Crystal, System, Method, Remark, Result
amorphous SiO2 with 4.1 OH per nm², "reaction [C4H9O3P]H* + Hf(OtBu)4 → [C4H9O3P]Hf(OtBu)3* + tBuOH (Hf(OtBu)4 = tetrakis(tert-butoxo)hafnium) at a full inhibitor layer of butylphosphonic acid (bound by BuPO3H2 + OH* → PC4H10O3* + H2O; 3.4 per nm²), 1.45 nm² cell", HSE06-D3(BJ)//r2SCAN+rVV10, not checked against measurements; one patch of a glass that a learned potential made; the slab has a lower form; the top may be a constrained point on the way into the layer, "transition-state level, with the zero of energy at the separated reactants -0.38 eV"
a-Si3N4 with 4.3 NH2/nm² and 4.3 NH/nm², "reaction Mo(CO)6 → MoC6O6(NH2)* (in which the surface's Si-N bond parts, with what it took from the surface in brackets) at a full inhibitor layer of benzenethiol (bound by PhSH + NH2* → C6H5S* + NH3; 3.4 per nm²), 1.16 nm² cell", rev-vdW-DF2//r2SCAN+rVV10, not checked against measurements; its edge-sharing tetrahedra may be unusually reactive; one patch of a glass that a learned potential made; the slab has a lower form, "transition-state level, with the zero of energy at the separated reactants 2.61 eV; barrier height measured from the adsorbed state 2.98 eV; change in transition-state energy on inhibition, inhibited minus uninhibited, most favourable site on each surface 1.57 eV; reaction energy to the adsorbed products, relative to the separated reactants 0.99 eV"
amorphous HfO2 surface with an OH density of 6.7 nm⁻², "reaction Hf(NMe2)4 → HfC8H24N4(H)* (in which the surface's O-H bond parts, with what it took from the surface in brackets; Hf(NMe2)4 = tetrakis(dimethylamido)hafnium) at a full inhibitor layer of (dimethylamino)trimethylsilane (bound by SiMe3(NMe2) + H* → SiC3H9* + C2H7N; 2.5 per nm²), less one molecule per cell,, 1.19 nm² cell", HSE06-D3(BJ)//r2SCAN+rVV10, "not checked against measurements; from a constrained structure, not a true saddle; one patch of a glass that a learned potential made", "transition-state level, with the zero of energy at the separated reactants -0.95 eV; barrier height measured from the adsorbed state 0.30 eV; change in transition-state energy on inhibition, inhibited minus uninhibited, most favourable site on each surface 1.52 eV"
bare Ru(0001), "reaction HfI4 → HfI3* + I* at a full inhibitor layer of acetic acid (bound by AcOH → C2H3O2* + ½ H2; 7.6 per nm²), 1.57 nm² cell", rev-vdW-DF2//r2SCAN+rVV10, "not checked against measurements; from a constrained structure, not a true saddle; the inhibitors move aside, over an unknown barrier; the top may be a constrained point on the way into the layer", "transition-state level, with the zero of energy at the separated reactants 0.92 eV; change in transition-state energy on inhibition, inhibited minus uninhibited, most favourable site on each surface 5.85 eV"